Calculated properties

With TASK, we obtain for Sn4SSe2Te [P2/m] a theoretical band gap of 0.00 eV.
Calculations on TaCu2Zn3 [P4/mmm] with M06-SX yield a theoretical band gap of 0.00 eV.